DFT results

ZrCaPI (space group R3m, rhombohedral) was studied in DFT-PBEsol, where its mean Fermi velocity equals 1.902 10⁵ m/s.
CsDySe2 (space group R-3m, rhombohedral) (on the lattice of DyTlSe2) was studied in DFT-PBEsol, where its mean Fermi velocity equals 0.438 10⁵ m/s, its spin polarisation near the Fermi level equals -99.98 % and its largest spin moment on one atom equals 4.805 μB.
Within DFT-PBEsol, L12 Rh3Ti (+2.4% biaxial strain in the (110) plane) is found to have a mean Fermi velocity of 3.830 10⁵ m/s, an energy relative to the unstrained cell of 24.89 meV/atom and a mean in-plane stress, positive in tension of 11.63 GPa.
LiPt3 (space group Pm-3m) was studied in DFT-PBEsol (remark: doubtful), where its mean Fermi velocity equals 5.128 10⁵ m/s.
β-GaCo (+3.6% uniaxial strain along [001], other dimensions held) was studied in r2SCAN-L, where its mean Fermi velocity equals 2.717 10⁵ m/s, its energy relative to the unstrained cell equals 8.354 meV/atom and its uniaxial stress, positive in tension equals 6.692 GPa.
Within DFT (LDA), AuAg (space group P21/m) (remark: doubtful) is found to have a mean Fermi velocity of 11.16 10⁵ m/s.
Within DFT-r2SCAN, Ca3Y (space group Cmmm) (at 8 GPa) is found to have a mean Fermi velocity of 1.994 10⁵ m/s.
Within r2SCAN-L, WCu2Zn (space group P4/mmm) (remark: doubtful) is found to have a mean Fermi velocity of 6.405 10⁵ m/s.
L10 MnPd (space group P4/mmm) was studied in DFT (LDA) (remark: not the ground state), where its mean Fermi velocity equals 4.536 10⁵ m/s, its spin polarisation near the Fermi level equals -47.93 % and its largest spin moment on one atom equals 3.714 μB. Experiment gives MnPd (CuAuI type, P4/mmm) an ordered moment of 4.4 μB (for Mn, 298 K, neutron diffraction).
Within DFT-PBEsol, InPd2Sr (space group R-3m, rhombohedral) (remark: doubtful) is found to have a mean Fermi velocity of 6.770 10⁵ m/s.
Within HSEsol, Au3Mo (space group R-3m, rhombohedral) is found to have a mean Fermi velocity of 6.720 10⁵ m/s, a shear modulus (Hill average) of 32.19 GPa, a Young's modulus (Hill average) of 91.71 GPa, an elastic constant C11 of 271.1 GPa, an elastic constant C12 of 226.5 GPa and an elastic constant C13 of 140.3 GPa.
MoTi3 (space group I4/mmm, tetragonal) was studied in DFT-r2SCAN, where its mean Fermi velocity equals 2.117 10⁵ m/s and its energy relative to the Immm structure equals 122.0 meV/atom.